First-principles data

Compound; Symmetry; Theory; E_g^dir − E_g (DD-r2SCANH) [eV]
plumbous chloride; Fm3̄m; DD-r2SCANH with spin-orbit coupling; 1.04
Cs3Nb(O2)4; I-42m; DD-r2SCANH with spin-orbit coupling; 0.11
germanium(II) fluoride; P2₁2₁2₁; DD-r2SCANH with spin-orbit coupling; 0.43
TeO3; R-3c; DD-r2SCANH with spin-orbit coupling; 0.01
cesium bromodichloride; R3̄m; DD-r2SCANH with spin-orbit coupling; 0.23
mercury hydroxyfluoride; Pmn2₁; DD-r2SCANH with spin-orbit coupling; 0.00
Pb₂Li₄Si₃O₁₂; R3̄c; DD-r2SCANH with spin-orbit coupling; 0.00
Sr2MgWO6; I4/m; DD-r2SCANH with spin-orbit coupling; 0.02
RbSrBiO₃ (rubidium strontium bismuth oxide); P6₃; DD-r2SCANH with spin-orbit coupling; 0.00
PbLuInS₄ (lead lutetium indium sulfide); Pnma; DD-r2SCANH with spin-orbit coupling; 0.61
palladium(II) oxide chloride; I4₁/amd; DD-r2SCANH with spin-orbit coupling; 0.23
K₅NO₆H₄; P1; DD-r2SCANH; 0.00
CuGaSnS4; I-4; DD-r2SCANH with spin-orbit coupling; 0.00
NaSbIF₃; P1̄; DD-r2SCANH with spin-orbit coupling; 0.06
YAH (yttrium monoaluminate); -; DD-r2SCANH with spin-orbit coupling; 0.36
Be₃WN₄ (beryllium tungsten nitride); I4̄2m; DD-r2SCANH with spin-orbit coupling; 0.16
CaSnP2Se6; R3; DD-r2SCANH with spin-orbit coupling; 0.23
Ge₃SeS₂; Cmc2₁; DD-r2SCANH with spin-orbit coupling; 0.00
spinel CdY₂Se₄; Fd3̄m; DD-r2SCANH with spin-orbit coupling; 0.00
silver orthothiophosphate; Pmn2₁; DD-r2SCANH with spin-orbit coupling; 0.00
Bi₃TeBr₇; P3m1; DD-r2SCANH with spin-orbit coupling; 0.28
RbNaTiO₃ (rubidium sodium titanium oxide); C2/c; DD-r2SCANH with spin-orbit coupling; 0.08
Ba₂GeS₃F₂; Pnma; DD-r2SCANH with spin-orbit coupling; 0.27
HgSnS₃ (mercury tin sulfide); C222₁; DD-r2SCANH with spin-orbit coupling; 0.00
ZnRh2O4; Fd-3m; DD-r2SCANH with spin-orbit coupling; 0.00
ordered BaHf₀.₅Zr₀.₅O₃; P4/mmm; DD-r2SCANH with spin-orbit coupling; 0.06
NaCuHfSe₃ (sodium copper hafnium selenide); Cmcm; DD-r2SCANH with spin-orbit coupling; 0.04
Ca₄C₃H₄; C2/m; DD-r2SCANH; 0.15
CsSi₄Se₁₀H₃; P1; DD-r2SCANH with spin-orbit coupling; 0.03
Cd₂P₃Cl; C2/c; DD-r2SCANH with spin-orbit coupling; 0.42
TaAgSiO₅; Cc; DD-r2SCANH with spin-orbit coupling; 0.03
Cs₂LiInF₆ (cesium lithium indium fluoride); Fm3̄m; DD-r2SCANH with spin-orbit coupling; 0.00